Simulation summary

At the sX-LDA level, the laurionite-type HPbOI (010) surface (d<sub>slab</sub> = 8.3 Å) shows an ionization potential of 5.85 eV.